At the PBEsol level, RuCu₃Al₈ (space group C222, #21) ((010) in-plane biaxial strain of +1.2%) shows a volume per atom of 15.0 Å³ per atom.

According to r²SCAN+D3(BJ), Cu2In2O2SSe (space group P4mm) has a volume per atom of 15.2 Å³ per atom.